Calculated properties

Formula  Symmetry  System  Theory  Remark  Result
GaAlLa<sub>2</sub>O<sub>6</sub>  R-3  -  PBEsol  -  E<sub>f</sub> -3.1 eV atom⁻¹
Ga<sub>2</sub>Cu<sub>2</sub>Se<sub>3</sub>S  C2  at p = 2 GPa  PBEsol  without LO-TO splitting  highest optical phonon frequency at Γ 336 1/cm